Simulation summary

BaV₂CoO₈ in P-3 / HISS (remark: doubtful: the run may have ended in a false, metastable or unconverged electronic or spin state) / net magnetization: 0.1 μB per atom
SrPt2CuSi2, (10-10) film, about 11 Å thick (on the ordered crystal's own axes), with Co for the outermost Pt / HSE12 / net magnetization: 0.2 μB per atom
TiIrCoSi in F-43m, (110)-oriented surface, 10.4 Å film / DFT (LDA) (remark: not the ground state) / net magnetization: 0.2 μB per atom
Cr4SnS8 in F-43m, (001) surface, 10.0 Å film / HSEsol / net magnetization: 0.9 μB per atom
Mn5ZnGa2 in I4/mmm, (100) surface, 5.6 Å film / HSE12 / net magnetization: 2.4 μB per atom
orthorhombic YFeO3 in Pnma, (001) surface, 10.3 Å film / DFT (r2SCAN) / net magnetization: 1.0 μB per atom
RuCoCu, film with its surfaces parallel to the (10-10) planes, about 9 Å thick, with Pd for the outermost Cu / hybrid DFT (HSE06) / net magnetization: 1.1 μB per atom
BaMn₂Ge₂ in I4/mmm, (100)-oriented surface, 6.0 Å film / hybrid DFT (HSE06) / net magnetization: 1.2 μB per atom